Simulation summary

rev-vdW-DF2 gives Hf(NH)F2 on the Hf/N-terminated (100) surface of HfN a N-H bond length within the adsorbate of 1.02 Å.